Computed values

Q: What does DFT-r2SCAN give for TaV2B6 (P6/mmm)?
A: The Im ε$_{inter}$ at ħω = 3 eV is 12 and the Im ε$_{inter}$ at ħω = 5 eV is 11.

Task: estimate the DFT-r2SCAN result for Co$_{3}$W$_{2}$Si Laves phase.
Answer: Im ε$_{inter}$ at ħω = 0.5 eV 89, Im ε$_{inter}$ at ħω = 0.75 eV 54, Im ε$_{inter}$ at ħω = 1 eV 49, Im ε$_{inter}$ at ħω = 1.25 eV 45, Im ε$_{inter}$ at ħω = 1.5 eV 33 and Im ε$_{inter}$ at ħω = 2 eV 26

Task: estimate the DFT-r2SCAN result for IrTa$_{3}$Hf$_{2}$ (P6$_{3}$/mmc).
Answer: Im ε$_{inter}$ at ħω = 3 eV 14 and Im ε$_{inter}$ at ħω = 5 eV 9.7

Task: estimate the DFT-r2SCAN result for Y2Co3Ru (R-3m).
Answer: Im ε$_{inter}$ at ħω = 3 eV 16 and Im ε$_{inter}$ at ħω = 5 eV 7.3

Q: What does DFT-r2SCAN give for La4Rh3Zn (Pmm2)?
A: The Im ε$_{inter}$ at ħω = 0.5 eV is 73, the Im ε$_{inter}$ at ħω = 0.75 eV is 44, the Im ε$_{inter}$ at ħω = 1 eV is 26, the Im ε$_{inter}$ at ħω = 1.25 eV is 25, the Im ε$_{inter}$ at ħω = 1.5 eV is 24 and the Im ε$_{inter}$ at ħω = 2 eV is 21.

Task: estimate the DFT-r2SCAN result for Au$_{5}$Mg (P$\bar{6}$2m).
Answer: Im ε$_{inter}$ at ħω = 3 eV 5.8 and Im ε$_{inter}$ at ħω = 5 eV 4.7

Q: What does DFT-r2SCAN give for Sc4MgPd3 (P4/mmm)?
A: The Im ε$_{inter}$ at ħω = 0.5 eV is 65, the Im ε$_{inter}$ at ħω = 0.75 eV is 40, the Im ε$_{inter}$ at ħω = 1 eV is 23, the Im ε$_{inter}$ at ħω = 1.25 eV is 13, the Im ε$_{inter}$ at ħω = 1.5 eV is 8.6 and the Im ε$_{inter}$ at ħω = 2 eV is 7.0.

Q: What does DFT-r2SCAN give for GaInBa$_{3}$Ge$_{2}$ (Imm2)?
A: The Im ε$_{inter}$ at ħω = 0.5 eV is 6.8, the Im ε$_{inter}$ at ħω = 0.75 eV is 7.2, the Im ε$_{inter}$ at ħω = 1 eV is 13, the Im ε$_{inter}$ at ħω = 1.25 eV is 12, the Im ε$_{inter}$ at ħω = 1.5 eV is 12 and the Im ε$_{inter}$ at ħω = 2 eV is 15.

Task: estimate the DFT-r2SCAN result for AuPdSrGe$_{2}$ (I$\bar{4}$m2).
Answer: Im ε$_{inter}$ at ħω = 0.5 eV 42, Im ε$_{inter}$ at ħω = 0.75 eV 20, Im ε$_{inter}$ at ħω = 1 eV 12, Im ε$_{inter}$ at ħω = 1.25 eV 12, Im ε$_{inter}$ at ħω = 1.5 eV 10 and Im ε$_{inter}$ at ħω = 2 eV 9.5

Q: What does DFT-r2SCAN give for AuAgLaSi$_{2}$ (I$\bar{4}$m2)?
A: The Im ε$_{inter}$ at ħω = 3 eV is 15 and the Im ε$_{inter}$ at ħω = 5 eV is 8.8.

Q: What does DFT-r2SCAN give for Ga$_{6}$ScY (P4/mmm)?
A: The Im ε$_{inter}$ at ħω = 3 eV is 13 and the Im ε$_{inter}$ at ħω = 5 eV is 8.2.

Task: estimate the r2SCAN+rVV10 result for InSbTe$_{3}$ (P2$_{1}$/m).
Answer: Im ε$_{inter}$ at ħω = 0.5 eV 4.7, Im ε$_{inter}$ at ħω = 0.75 eV 3.9, Im ε$_{inter}$ at ħω = 1 eV 9.4, Im ε$_{inter}$ at ħω = 1.25 eV 22, Im ε$_{inter}$ at ħω = 1.5 eV 18 and Im ε$_{inter}$ at ħω = 2 eV 19

Q: What does DFT-r2SCAN give for Rh$_{3}$Ho$_{2}$Ge$_{5}$ (Ibam)?
A: The Im ε$_{inter}$ at ħω = 0.5 eV is 64, the Im ε$_{inter}$ at ħω = 0.75 eV is 35, the Im ε$_{inter}$ at ħω = 1 eV is 25, the Im ε$_{inter}$ at ħω = 1.25 eV is 23, the Im ε$_{inter}$ at ħω = 1.5 eV is 18 and the Im ε$_{inter}$ at ħω = 2 eV is 15.

Task: estimate the DFT-r2SCAN result for Zr3RuGa3 (C2/m).
Answer: Im ε$_{inter}$ at ħω = 3 eV 13 and Im ε$_{inter}$ at ħω = 5 eV 8.4

Task: estimate the DFT-r2SCAN result for Pt$_{2}$LaGe$_{2}$ (P2$_{1}$/m).
Answer: Im ε$_{inter}$ at ħω = 0.5 eV 60, Im ε$_{inter}$ at ħω = 0.75 eV 46, Im ε$_{inter}$ at ħω = 1 eV 32, Im ε$_{inter}$ at ħω = 1.25 eV 25, Im ε$_{inter}$ at ħω = 1.5 eV 18 and Im ε$_{inter}$ at ħω = 2 eV 13

Q: What does DFT-r2SCAN give for RuScP (Pnma)?
A: The Im ε$_{inter}$ at ħω = 0.5 eV is 17, the Im ε$_{inter}$ at ħω = 0.75 eV is 23, the Im ε$_{inter}$ at ħω = 1 eV is 32, the Im ε$_{inter}$ at ħω = 1.25 eV is 23, the Im ε$_{inter}$ at ħω = 1.5 eV is 25 and the Im ε$_{inter}$ at ħω = 2 eV is 20.

Q: What does DFT-r2SCAN give for Mg$_{14}$SiBi (P$\bar{6}$m2)?
A: The Im ε$_{inter}$ at ħω = 0.5 eV is 118, the Im ε$_{inter}$ at ħω = 0.75 eV is 98, the Im ε$_{inter}$ at ħω = 1 eV is 79, the Im ε$_{inter}$ at ħω = 1.25 eV is 55, the Im ε$_{inter}$ at ħω = 1.5 eV is 47 and the Im ε$_{inter}$ at ħω = 2 eV is 23.

Q: What does DFT-r2SCAN give for Ir$_{2}$V$_{3}$Ta$_{3}$ (Pmm2)?
A: The Im ε$_{inter}$ at ħω = 0.5 eV is 88, the Im ε$_{inter}$ at ħω = 0.75 eV is 75, the Im ε$_{inter}$ at ħω = 1 eV is 56, the Im ε$_{inter}$ at ħω = 1.25 eV is 42, the Im ε$_{inter}$ at ħω = 1.5 eV is 41 and the Im ε$_{inter}$ at ħω = 2 eV is 40.

Q: What does DFT-r2SCAN give for CaNi2GeSi (I4mm)?
A: The Im ε$_{inter}$ at ħω = 3 eV is 10 and the Im ε$_{inter}$ at ħω = 5 eV is 6.5.

Q: What does DFT-r2SCAN give for Fe$_{5}$Mg (F$\bar{4}$3m)?
A: The Im ε$_{inter}$ at ħω = 3 eV is 15 and the Im ε$_{inter}$ at ħω = 5 eV is 4.9.

Q: What does DFT-r2SCAN give for AgHfGe (I4/mmm)?
A: The Im ε$_{inter}$ at ħω = 0.5 eV is 29, the Im ε$_{inter}$ at ħω = 0.75 eV is 28, the Im ε$_{inter}$ at ħω = 1 eV is 23, the Im ε$_{inter}$ at ħω = 1.25 eV is 20, the Im ε$_{inter}$ at ħω = 1.5 eV is 18 and the Im ε$_{inter}$ at ħω = 2 eV is 19.

Task: estimate the DFT-r2SCAN result for CuRh$_{5}$Zr$_{6}$ (Immm).
Answer: Im ε$_{inter}$ at ħω = 0.5 eV 100, Im ε$_{inter}$ at ħω = 0.75 eV 48, Im ε$_{inter}$ at ħω = 1 eV 30, Im ε$_{inter}$ at ħω = 1.25 eV 22, Im ε$_{inter}$ at ħω = 1.5 eV 17 and Im ε$_{inter}$ at ħω = 2 eV 9.4

Task: estimate the DFT-r2SCAN result for Ca3Pd3Zn (Cmcm).
Answer: Im ε$_{inter}$ at ħω = 3 eV 6.1 and Im ε$_{inter}$ at ħω = 5 eV 4.3

Q: What does DFT-r2SCAN give for Cu$_{3}$Ni (Imm2)?
A: The Im ε$_{inter}$ at ħω = 3 eV is 9.9 and the Im ε$_{inter}$ at ħω = 5 eV is 5.6.